Simulation summary

SeS [P1], (001) plane strained biaxially by +1% / PET-MAD-S 1.6+D3(BJ) (machine-learned potential) (remark: doubtful: it relaxed to a cell whose proportions differ from the given one's by over 8%) / volume: 27.2 Å³ per atom
N [C2/c], at 6 GPa / GLLB-SC (remark: doubtful: the differences between the cells may be largely numerical noise or rounding) / CBM effective mass: 1.42 m₀
NiRhPdGa [F-43m] / OFR2 / volume: 13.0 Å³ per atom
FeCo3Ge [Cmcm], at 6 GPa / DFT-PBEsol / magnetization M: 1.26 μB/atom
Xe [P63/mmc] / r²SCAN+rVV10 / directional harmonic mean hole mass ⟨1/mh*⟩⁻¹: 1.465 m₀
TaCoRh6 [P4/mmm] / mBEEF / calculated band gap: 0.00 eV
BaHfSb2O8 [C2/m], (001) plane strained biaxially by -1.5% / DFT (LDA) / CBM effective mass: 0.45 m₀
TiHfN2 [R-3m], at 4 GPa / optB88-vdW / density of states within about 0.2 eV of the Fermi energy: 0.401 states/eV per atom / mean magnitude of the group velocity on the Fermi surface: 6.244 10⁵ m/s
LaSi2 [I41/amd], using the CmSi2 lattice constants / DFT-HSE06 (remark: doubtful: it relaxed to a cell whose proportions differ from the given one's by over 8%) / calculated band gap: 0.00 eV [observed: unstrained LaSi2 (tetragonal, I41/amd): band gap 0 eV (a metal, no gap)]
Te2SeSO8 [Cm], +1% [010] uniaxial strain, lateral dimensions fixed / TASK / calculated direct gap Eg,dir: 4.030 eV
LiGaCl4 [I-4], pressurized to 2 GPa / DFT-HSE06 / calculated band gap: 6.21 eV
Nb8Al [I4/mmm], using the Nb8In cell parameters / DFT-PBEsol / density of states within about 0.2 eV of the Fermi energy: 1.069 states/eV per atom / Hill shear modulus: 29.62 GPa / polycrystalline Young's modulus (Hill): 83.45 GPa / C11: 183.6 GPa / C12: 152.8 GPa / C13: 119.9 GPa
Re3Ge [I4/mmm], using the Mn3Ge cell parameters / DFT-PBEsol / calculated band gap: 0.00 eV
Nb5Mo4Fe [P4/mmm] / DFT-PBEsol / calculated band gap: 0.00 eV
Ta4Nb2C3 [P3m1] / DFT (LDA) / density of states within about 0.2 eV of the Fermi energy: 0.260 states/eV per atom
BaMn2PSb [I4mm], AFM, alternating (100) planes / MVS / largest local magnetic moment (spin contribution): 3.793 μ_B
ScSF [P4/nmm] / DFT-HSE06 / volume: 13.7 Å³ per atom
In3AsSb2 [P-3m1], ordered, space group P-3m1, 33% unlike pairs / DFT-PBEsol / volume: 25.9 Å³ per atom
Mo3Co3Ni2 [Pmm2] / DFT-PBEsol / magnetization M: 0.46 μB/atom
V7Rh [Im-3m] / BEEF-vdW / compression modulus: 198 GPa
cubic KMnCl3, (111) plane strained biaxially by -2% / DFT-HSE06 / CBM effective mass: 0.35 m₀
Cd2HgSe3 [I4/mmm] / DFT (LDA) / volume: 21.9 Å³ per atom
Hf4Mo [C2/m] / DFT-HSE06 / calculated band gap: 0.00 eV
CsMnOsO6 [P312] / DFT-r2SCAN / calculated band gap: 0.32 eV